First-principles data

At the PET-OMAD-S (machine-learned potential) level, neutral Sn on the Se site (next to 3 Ge and 3 Sn) in Sn3Ge4Se2Te5 (Cm, no. 8) (relative to the pure elements, supercell of 42 atoms) shows a formation energy E_f of 1.19 eV.

According to r2SCAN+SOC, Hg substituting for In (site 1 of 5) in Ba2In7Al (C222) (1 in 21) has a DOS within ~0.4 eV of EF of 0.277 states/eV per atom.

At the WC level, a (100)-oriented Al6Ti surface (C2/m, no. 12) (d_slab = 9.5 Å) (remark: doubtful: it includes the strain energy of another functional's geometry) shows a surface energy γ of 1.13 J/m².

According to r²SCAN, AlGa2InSb4 (I-4, no. 82) has an a-axis lattice constant of 6.263 angstrom and a unit cell dimension c of 12.45 angstrom.

At the HSE06 level, a (110)-oriented SnTa8 surface (I4/mmm, no. 139) (d_slab = 6.9 Å) shows a DOS within ~0.2 eV of EF of 0.995 states/eV per atom.

At the PET-OMat-S (machine-learned potential) level, AlNi2Pt3 (Cmmm, no. 65) shows an average volume per atom of 13.7 Å³ per atom.

According to BLYP, AgTi2Zr3 (P4/mmm, no. 123) has a DOS within ~0.2 eV of EF of 1.245 states/eV per atom.

Measurements on undoped GaInO3 (β-Ga2O3 type, C2/m) find a band gap of 3.3 eV (approximate). At the M11 level, a Co-for-Ga substitution in hexagonal GaInO3 (P63/mmc, no. 194) (1 out of 8) (remark: doubtful: the run may have ended in a false, metastable or unconverged electronic or spin state) shows a calculated width of the largest electronic gap close to EF of 8.098 eV, a calculated highest occupied to lowest unoccupied eigenvalue gap of 8.098 eV, a net μ_spin per cell of 2 μ_B and a largest local spin magnetic moment μ_spin of 1.932 μ_B.

At the SevenNet-l3i5 (machine-learned potential) level, Te substituting for Se (site 2 of 4) in TiHf2TaSe8 (P2/m) (1 in 16) (remark: doubtful: it includes the strain energy of another functional's geometry) shows a ΔE_sub of 0.56 eV.

According to r2SCAN+SOC, a neutral Zr-on-Ti antisite (site 1 of 3) in Zr2Ti3NbN6 (Pm) (24-atom cell, from the pure elements) (remark: doubtful: it includes the strain energy of another functional's geometry) has a formation energy E_f of 0.11 eV.

According to PBEsol, a (110)-oriented GaCu2Ti surface (Fm-3m, no. 225) (d_slab = 8.4 Å) has a DOS within ~0.2 eV of EF of 0.593 states/eV per atom.

At the HSE06 level, a Ta-for-Nb substitution (site 2 of 2) in Nb2HfTi2C5 (R3m, no. 160) (1 out of 8) shows a DOS within ~0.4 eV of EF of 0.198 states/eV per atom.